Calculated properties

| Formula | System | Method | Remark | Franck–Condon shift d_FC in charge state -1, from the geometry of charge state -2 [eV] | Dimensionless Huang–Rhys coupling constant S for the defect relaxing in charge state -1 from its charge -2 geometry | Effective harmonic phonon energy of the q = -1 potential energy curve in the -1/-2 configuration coordinate diagram [meV] | Franck–Condon shift d_FC in charge state -2, from the geometry of charge state -1 [eV] | Dimensionless Huang–Rhys coupling constant S for the defect relaxing in charge state -2 from its charge -1 geometry | Effective harmonic phonon energy of the q = -2 potential energy curve in the -1/-2 configuration coordinate diagram [meV] |
|---|---|---|---|---|---|---|---|---|---|
| 4H-SiC | Oᵢ–Cᵢ, μ_tot(q = -1) = 1 μB, μ_tot(q = -2) = 0 μB | HSE06 | such values missed their lab check | 0.83 | 20 | 38 | 0.55 | 9.2 | 55 |